compound	symmetry	method	result
KAgF4	C2/m	HSE06 hybrid DFT	theoretical lowest direct bandgap 4.10 eV
Heusler LiNi2Ge	Fm-3m	r2SCAN meta-GGA	electrical resistivity of a square nanowire 8 nm wide at 300 K (r2SCAN) 20.5 uOhm cm